DFT results

When Mg2ScOsO6 [R3] is calculated with r²SCAN, the E_f is -2.5 eV/atom.

We ran r²SCAN+rVV10 on Ta2NS2 [R-3m] and found that its E_f is -1.2 eV/atom.

We ran r²SCAN on CuNaF4 [C2/m] and found that its E_f is -2.1 eV/atom.

We ran r²SCAN on Tl4Mo3Se3 [P63/m] and found that its E_f is -0.3 eV/atom.

When magnesite (MgCO3) [R-3c] is calculated with r²SCAN, the E_f is -2.2 eV/atom. As measured, it has a formation enthalpy of -266 kcal/mol (298 K).

We ran PBE on phosphorus [Imma] and found that its E_f is 0.1 eV/atom. When P (red) is measured, the formation enthalpy is -18.4 kJ/mol (298 K).

We ran r²SCAN on SnPt2Si [Pmn2_1] and found that its E_f is -0.6 eV/atom.

When europium(II) phosphate [P-3] is calculated with r²SCAN, the E_f is -3.0 eV/atom.

We ran r²SCAN+U+rVV10 on MnCs2BrCl4 [P4/mmm] and found that its E_f is -1.8 eV/atom.

We ran r²SCAN+rVV10 on AuRbBr3 [C2/m] and found that its E_f is -1.0 eV/atom.

We ran r²SCAN on GaInSiS4 [I222] and found that its E_f is -0.7 eV/atom.

We ran r²SCAN on NbBaLiO4 [I-4] and found that its E_f is -2.9 eV/atom.